Computed values

Formula, Space group, Case, Method, Result
AuSb2As, Pmm2, 197Au Mössbauer spectrum, DFT (r2SCAN), electric quadrupole splitting at the gold nucleus 0.71 mm/s; EFG V_zz (Au) 6.65 ×10²¹ V/m²; asymmetry parameter of the electric field gradient at Au 0.07
CuAuAl4, P4/mmm, 197Au Mössbauer spectrum, DFT (r2SCAN), electric quadrupole splitting at the gold nucleus -1.01 mm/s; EFG V_zz (Au) -9.48 ×10²¹ V/m²; asymmetry parameter of the electric field gradient at Au 0.00
Au2La3O, "C2/c, #15", Au-197 Moessbauer spectrometry, DFT (r2SCAN), electric quadrupole splitting at the gold nucleus 2.14 mm/s; EFG V_zz (Au) 18.2 ×10²¹ V/m²; asymmetry parameter of the electric field gradient at Au 0.83
GaAuZn2Te4, "I-42m, #121", Au-197 Moessbauer spectrometry, r2SCAN+rVV10, electric quadrupole splitting at the gold nucleus 0.21 mm/s; EFG V_zz (Au) 1.95 ×10²¹ V/m²; asymmetry parameter of the electric field gradient at Au 0.00
PdIr2F9, P321, 193Ir Mössbauer spectrum, DFT (r2SCAN), electric quadrupole splitting at the iridium nucleus 2.45 mm/s; EFG V_zz (Ir) 15.9 ×10²¹ V/m²; asymmetry parameter of the electric field gradient at Ir 0.00
LiBa4AuO6, Cmcm, 197Au Mössbauer spectrum, DFT (r2SCAN), electric quadrupole splitting at the gold nucleus 3.35 mm/s; EFG V_zz (Au) 30.9 ×10²¹ V/m²; asymmetry parameter of the electric field gradient at Au 0.35
La3AuZn, Cmcm, 197Au Mössbauer spectrum, DFT (r2SCAN), electric quadrupole splitting at the gold nucleus -0.23 mm/s; EFG V_zz (Au) -2.17 ×10²¹ V/m²; asymmetry parameter of the electric field gradient at Au 0.31
IrAsTe4, "P2/m, #10", Ir-193 Moessbauer spectrometry, r2SCAN+rVV10, electric quadrupole splitting at the iridium nucleus 0.89 mm/s; EFG V_zz (Ir) 5.13 ×10²¹ V/m²; asymmetry parameter of the electric field gradient at Ir 0.91